{"formula": "(010)-oriented Si2GeN4 surface", "sg": "P2_1/m", "case": "4.5 Å film", "xc": "PBE", "ionization potential [eV]": 5.94}